DFT results

* beta-Si3N4 (0001) with 6.0 OH and 6.0 NH groups per nm², reaction O-[C3H9Si]* + Ru(EtCp)2 → O-Ru(EtCp)* + [C3H9Si]EtCp (Ru(EtCp)2 = bis(ethylcyclopentadienyl)ruthenium) at a full inhibitor layer of (dimethylamino)trimethylsilane (bound by SiMe3(NMe2) + H* → SiC3H9* + C2H7N; 2.0 per nm²), less one molecule per cell,, 1.50 nm² surface unit cell, gas-phase pressure of 10 Pa: transition-state theory on r2SCAN+rVV10 (remark: not checked against measurements; from a constrained structure, not a true saddle; the final products' energy is unknown; the slab has a lower form; with estimated vibrations) base-10 logarithm of the per-site net rate in s⁻¹ at 150 °C, assuming no competing reactions -57.7, base-10 logarithm of the per-site net rate in s⁻¹ at 250 °C, assuming no competing reactions -46.9, base-10 logarithm of the per-site net rate in s⁻¹ at 350 °C, assuming no competing reactions -39.6
* amorphous SiO2 with 4.1 OH per nm², reaction [C4H7O2]* + HfCl4 → Cl* + [C4H7O2]HfCl3 at a full inhibitor layer of butanoic acid (bound by nPrCOOH + OH* → C4H7O2* + H2O; 3.4 per nm²), less one molecule per cell,, 1.45 nm² cell, gas at 10 Pa: transition-state theory on rev-vdW-DF2//r2SCAN+rVV10 (remark: not checked against measurements; a higher saddle may lie on the way; an unconfirmed saddle; one patch of a glass that a learned potential made; the separated products may be too high; the slab has a lower form; with estimated vibrations) base-10 logarithm of the per-site net rate in s⁻¹ at 150 °C, assuming no competing reactions -8.5, base-10 logarithm of the per-site net rate in s⁻¹ at 250 °C, assuming no competing reactions -4.4, base-10 logarithm of the per-site net rate in s⁻¹ at 350 °C, assuming no competing reactions -2.7
* bare Mo(110), reaction MoO2Cl2 → MoO2Cl* + Cl* at a full inhibitor layer of diethyl sulfide (bound by Et2S → C2H5S* + C2H5*; 2.6 per nm²), less one molecule per cell,, 1.54 nm² cell, gas at 10 Pa: transition-state theory on r2SCAN+rVV10 (remark: not checked against measurements; an upper limit; the reference layer relaxed to a lower form; with estimated vibrations) base-10 logarithm of the per-site net rate in s⁻¹ at 250 °C, assuming no competing reactions 4.2, base-10 logarithm of the per-site net rate in s⁻¹ at 400 °C, assuming no competing reactions 4.2, base-10 logarithm of the per-site net rate in s⁻¹ at 550 °C, assuming no competing reactions 4.1
* bare Ru(0001), reaction TiCl4 → TiCl3* + Cl* at a full inhibitor layer of acetic acid (bound by AcOH → C2H3O2* + ½ H2; 7.6 per nm²), 1.57 nm² cell, gas at 10 Pa: transition-state theory on r2SCAN+rVV10 (remark: not checked against measurements; the adsorbed precursor is ionized, so this holds only at about one per cell; the inhibitors move aside, over an unknown barrier; the product can fall back, so it assumes a further step that takes 1 s; with estimated vibrations) base-10 logarithm of the per-site net rate in s⁻¹ at 150 °C, assuming no competing reactions -19.9, base-10 logarithm of the per-site net rate in s⁻¹ at 250 °C, assuming no competing reactions -18.5, base-10 logarithm of the per-site net rate in s⁻¹ at 350 °C, assuming no competing reactions -17.6
* bare TiN(100), reaction Ru(tmm)(CO)3 → RuC7H6O3* (in which its C bonds to the surface's N; Ru(tmm)(CO)3 = tricarbonyl(trimethylenemethane)ruthenium), 1.16 nm² cell, gas at 10 Pa: transition-state theory on optB88-vdW//r2SCAN+rVV10 (remark: r2SCAN+rVV10 missed its lab check on sticking probabilities; the product can fall back, so it assumes a further step that takes 1 s) base-10 logarithm of the per-site net rate in s⁻¹ at 150 °C, assuming no competing reactions -3.3, base-10 logarithm of the per-site net rate in s⁻¹ at 250 °C, assuming no competing reactions -5.6, base-10 logarithm of the per-site net rate in s⁻¹ at 350 °C, assuming no competing reactions -7.2, base-10 logarithm of the per-site net rate in s⁻¹ at 450 °C, assuming no competing reactions -8.3
* clean Cu(111) surface, reaction Ru(EtCp)2 → C14H17Ru* + H* (by C-H scission; Ru(EtCp)2 = bis(ethylcyclopentadienyl)ruthenium) at a full inhibitor layer of HCOOH (bound by HCOOH → CHO2* + ½ H2; 6.7 per nm²), less one molecule per cell,, 1.48 nm² surface unit cell, gas-phase pressure of 10 Pa: transition-state theory on r2SCAN+rVV10 (remark: not checked against measurements; an unconfirmed saddle; assumes that the H is carried off; with estimated vibrations) base-10 logarithm of the per-site net rate in s⁻¹ at 150 °C, assuming no competing reactions -8.3, base-10 logarithm of the per-site net rate in s⁻¹ at 250 °C, assuming no competing reactions -6.8, base-10 logarithm of the per-site net rate in s⁻¹ at 350 °C, assuming no competing reactions -5.8
* amorphous HfO2 with 6.7 OH/nm², reaction Hf(NEtMe)4 → HfC12H32N4(H)* (in which the surface's O-H bond parts, with what it took from the surface in brackets; Hf(NEtMe)4 = tetrakis(ethylmethylamido)hafnium) at a full inhibitor layer of trimethoxy(propyl)silane (bound by Si(nPr)(OMe)3 + H* → SiC5H13O2* + CH4O; 2.5 per nm²), less one molecule per cell,, 1.19 nm² surface unit cell, gas-phase pressure of 10 Pa: transition-state theory on HSE06-D3(BJ)//r2SCAN+rVV10 (remark: not checked against measurements; crowded by its periodic images; one patch of a glass that a learned potential made; the product can fall back, so it assumes a further step that takes 1 s; with estimated vibrations) base-10 logarithm of the per-site net rate in s⁻¹ at 150 °C, assuming no competing reactions -11.1, base-10 logarithm of the per-site net rate in s⁻¹ at 250 °C, assuming no competing reactions -12.9, base-10 logarithm of the per-site net rate in s⁻¹ at 350 °C, assuming no competing reactions -14.1
* bare W(110), reaction SiH3(NSi2H6) → SiH2(NSi2H6)* + H*, 1.13 nm² cell, gas at 10 Pa: transition-state theory on r2SCAN+rVV10 (remark: this method missed its lab check on sticking probabilities; assumes that the H is carried off) base-10 logarithm of the per-site net rate in s⁻¹ at 150 °C, assuming no competing reactions 4.4, base-10 logarithm of the per-site net rate in s⁻¹ at 250 °C, assuming no competing reactions 4.3, base-10 logarithm of the per-site net rate in s⁻¹ at 350 °C, assuming no competing reactions 4.3, base-10 logarithm of the per-site net rate in s⁻¹ at 450 °C, assuming no competing reactions 4.3
* amorphous Al2O3 with 7.2 OH per nm², reaction [CHO2]* + MoCl5 → Cl* + [CHO2]MoCl4* at a full inhibitor layer of HCOOH (bound by HCOOH + OH* → CHO2* + H2O; 4.5 per nm²), less one molecule per cell,, 1.11 nm² cell, gas at 10 Pa: transition-state theory on HSE06-D3(BJ)//r2SCAN+rVV10 (remark: not checked against measurements; one patch of a glass that a learned potential made; other bonds change too; the product can fall back, so it assumes a further step that takes 1 s; the slab has a lower form; with estimated vibrations) base-10 logarithm of the per-site net rate in s⁻¹ at 250 °C, assuming no competing reactions -13.8, base-10 logarithm of the per-site net rate in s⁻¹ at 400 °C, assuming no competing reactions -12.2, base-10 logarithm of the per-site net rate in s⁻¹ at 550 °C, assuming no competing reactions -12.5